DFT results

When Y<sub>6</sub>AsSb<sub>5</sub> [C2/m, No. 12] is calculated with PBEsol (remark: without LO-TO splitting), the maximum zone-center phonon frequency (no LO-TO splitting) is 184 cm^-1.
We ran PET-MAD-S 1.6 (machine-learned potential) on TaW6 [R-3] (remark: without LO-TO splitting) and found that its maximum zone-center phonon frequency (no LO-TO splitting) is 182 cm^-1.
We ran PET-MAD-S 1.6 (machine-learned potential) on LaRhGa [P4/nmm] (remark: without LO-TO splitting) and found that its maximum zone-center phonon frequency (no LO-TO splitting) is 203 cm^-1.
When ordered Mg<sub>0.4</sub>Zn<sub>0.6</sub>S<sub>0.4</sub>Te<sub>0.6</sub> [R3m, No. 160] is calculated with SevenNet-l3i5 (machine-learned potential) (remark: without LO-TO splitting), the maximum zone-center phonon frequency (no LO-TO splitting) is 293 cm^-1.
We ran Stillinger-Weber (force field) on HgCd<sub>2</sub>S<sub>2</sub>Se [Imm2, No. 44] (remark: without LO-TO splitting) and found that its maximum zone-center phonon frequency (no LO-TO splitting) is 372 cm^-1.
When Sc<sub>2</sub>InN (scandium indium nitride) [P6<sub>3</sub>/mmc, No. 194] is calculated with PBEsol (remark: without LO-TO splitting), the maximum zone-center phonon frequency (no LO-TO splitting) is 473 cm^-1.
When SiSbTe3 [R-3] is calculated with rVV10 (remark: without LO-TO splitting), the maximum zone-center phonon frequency (no LO-TO splitting) is 467 cm^-1.
When CaTaGe (calcium tantalum germanide) [P4/nmm, No. 129] is calculated with PBEsol (remark: without LO-TO splitting), the maximum zone-center phonon frequency (no LO-TO splitting) is 223 cm^-1.
We ran SevenNet-l3i5 (machine-learned potential) on Ti2RuNiSb2 [I-42d] (remark: without LO-TO splitting) and found that its maximum zone-center phonon frequency (no LO-TO splitting) is 242 cm^-1.
We ran PBEsol on Sc<sub>4</sub>Ir<sub>3</sub>Ag intermetallic [R-3m, No. 166] (remark: without LO-TO splitting) and found that its maximum zone-center phonon frequency (no LO-TO splitting) is 276 cm^-1.
We ran PET-OMAD-S (machine-learned potential) on Pt<sub>7</sub>Ag<sub>5</sub> intermetallic [P2/m, No. 10] (remark: without LO-TO splitting) and found that its maximum zone-center phonon frequency (no LO-TO splitting) is 196 cm^-1.
We ran PET-MAD-S 1.6 (machine-learned potential) on Ta<sub>2</sub>Ru<sub>5</sub>As (tantalum ruthenium arsenide) [Pbam, No. 55] (remark: without LO-TO splitting) and found that its maximum zone-center phonon frequency (no LO-TO splitting) is 254 cm^-1.
When Ca<sub>2</sub>NbN<sub>3</sub> (calcium niobium nitride) [C2/c, No. 15] is calculated with PET-OMat-S (machine-learned potential) (remark: without LO-TO splitting), the maximum zone-center phonon frequency (no LO-TO splitting) is 720 cm^-1.
When CrCu<sub>8</sub> intermetallic [I4/mmm, No. 139] is calculated with PBEsol (remark: without LO-TO splitting), the maximum zone-center phonon frequency (no LO-TO splitting) is 257 cm^-1.
When Pd2CuIn [P3m1] is calculated with PBEsol (remark: without LO-TO splitting), the maximum zone-center phonon frequency (no LO-TO splitting) is 235 cm^-1.
We ran PET-OMat-S (machine-learned potential) on Co<sub>5</sub>Ge<sub>3</sub> (cobalt germanide) [P6<sub>3</sub>/mcm, No. 193] (remark: without LO-TO splitting) and found that its maximum zone-center phonon frequency (no LO-TO splitting) is 344 cm^-1.
We ran EAM (force field) on TaW<sub>4</sub>Mo<sub>4</sub> intermetallic [I4/mmm, No. 139] (remark: without LO-TO splitting) and found that its maximum zone-center phonon frequency (no LO-TO splitting) is 246 cm^-1.
When Y<sub>4</sub>PdNi intermetallic [C2/c, No. 15] is calculated with PBEsol (remark: without LO-TO splitting), the maximum zone-center phonon frequency (no LO-TO splitting) is 180 cm^-1.
We ran PBEsol on Ti<sub>2</sub>Ir<sub>3</sub>Sn<sub>2</sub> intermetallic [R3m, No. 160] (remark: without LO-TO splitting) and found that its maximum zone-center phonon frequency (no LO-TO splitting) is 252 cm^-1.
We ran PBEsol on MgIn6Sn2 [P-3m1] (remark: without LO-TO splitting) and found that its maximum zone-center phonon frequency (no LO-TO splitting) is 140 cm^-1.
We ran PBEsol on ScAsSe [Pnma, No. 62] (remark: without LO-TO splitting) and found that its maximum zone-center phonon frequency (no LO-TO splitting) is 290 cm^-1.
When Ba<sub>3</sub>Au<sub>4</sub>Cu<sub>2</sub> intermetallic [C2/m, No. 12] is calculated with MACE-MPA-0 (machine-learned potential) (remark: without LO-TO splitting), the maximum zone-center phonon frequency (no LO-TO splitting) is 137 cm^-1.
When Fe<sub>2</sub>CuAl<sub>3</sub> intermetallic [P4/mmm, No. 123] is calculated with MACE-MPA-0 (machine-learned potential) (remark: without LO-TO splitting), the maximum zone-center phonon frequency (no LO-TO splitting) is 301 cm^-1.
We ran PET-MAD-S 1.6 (machine-learned potential) on ordered In<sub>0.25</sub>Al<sub>0.75</sub>P<sub>0.5</sub>Sb<sub>0.5</sub> [R3m, No. 160] (remark: without LO-TO splitting) and found that its maximum zone-center phonon frequency (no LO-TO splitting) is 429 cm^-1.